First-principles data

Crystal & Symmetry & System & Theory & Remark & Result \\
\hline
Co8 La1 Mn1 Si4 & I4/mcm & - & DFT (r2SCAN) & - & volume 12.7 Å³/atom \\
Au3 F1 Se1 & P3m1 & - & r2SCAN+rVV10 & - & volume 27.2 Å³/atom \\
MgNb2N4 & P3 & - & DFT (r2SCAN) & - & ΔH$_{f}$ -1.12 eV atom⁻¹ \\
F6 Nb1 Y1 & Cmmm & - & DFT (r2SCAN) & - & ΔH$_{f}$ -3.70 eV atom⁻¹ \\
Ru1 Zr4(130) surface & I4/m & - & DFT (r2SCAN) & - & E$_{surf}$ 1.76 J/m2 \\
Cu1 F1 & P3$_{1}$21 & - & DFT (r2SCAN) & - & calculated band gap 1.27 eV \\
Cu7 La1 O12 & Im-3 & - & r2SCAN+U & - & volume 9.8 Å³/atom \\
K5SiN3 & P-1 & - & DFT (r2SCAN) & the magnetic order is undecided & maximum atomic magnetic moment μ$_{max}$ 0.18 Bohr magnetons; magnetic polarization J 0.02 T; abs(P(E$_{F}$)) 22 % \\
Ca1 Ge1 P2 & I-42d & - & DFT (r2SCAN) & - & volume 23.1 Å³/atom \\
Ni2 Pd6 Te1 & Cmmm & - & DFT (r2SCAN) & - & shear elastic modulus 53 GPa; Young's modulus (Y) 142 GPa \\
Zr2TiO6 & C2/c & - & hybrid DFT (HSE06) & - & calculated lowest direct bandgap 4.75 eV \\
Co3 V1 Y1 & Fm-3m & - & DFT (r2SCAN) & - & volume 14.6 Å³/atom \\
Ge1 Ni1 O5 Ru1 & P-1 & - & r2SCAN+U & - & calculated lowest direct bandgap 0.44 eV \\
Cu1 O6 Sc3 & R3 & - & DFT (r2SCAN) & - & volume 11.1 Å³/atom \\
As1 Ca2 Cu1 Ge2 & R3m & - & DFT (r2SCAN) & - & ΔH$_{f}$ -0.74 eV atom⁻¹ \\
Lu2Zn2O5 & Pca21 & - & DFT (r2SCAN) & - & net magnetic moment μ 0.00 Bohr magnetons per atom \\
P1 Sr4 Ta1 & P-3m1 & - & DFT (r2SCAN) & - & mass density 3.53 g/cc; energy relative to competing phases 67 meV/atom; cohesive energy E$_{c}$ 3.55 eV atom⁻¹; N(E$_{F}$) 0.55 per eV per atom \\
NaAlTe2 & C2 & (001) surface & DFT (r2SCAN) & - & E$_{surf}$ 0.14 J/m2 \\
As1 Fe5 N4 & P1 & - & r2SCAN+rVV10 & - & volume 11.7 Å³/atom \\
La1 O5 Ti1 Y1 & P4/mmm & - & DFT (r2SCAN) & - & mass density 4.52 g/cc; energy relative to competing phases 202 meV/atom; cohesive energy E$_{c}$ 6.88 eV atom⁻¹ \\
ordered LaSb$_{0.8}$P$_{0.2}$ & C2/m & - & r2SCAN+rVV10 & - & volume 33.3 Å³/atom \\
TiGeMoS4 & P-1 & - & r2SCAN+rVV10 & - & maximum atomic magnetic moment μ$_{max}$ 0.66 Bohr magnetons; magnetic polarization J 0.00 T; FM stabilisation energy against the most favourable competing order -28 meV per magnetic atom \\
ScAlO3 perovskite & Pnma & (010) surface & DFT (r2SCAN) & - & E$_{surf}$ 1.82 J/m2 \\
Al4 Cr1 Ti2 Zn1 & P4/mmm & - & DFT-PBEsol & - & net magnetic moment μ 0.00 Bohr magnetons per atom \\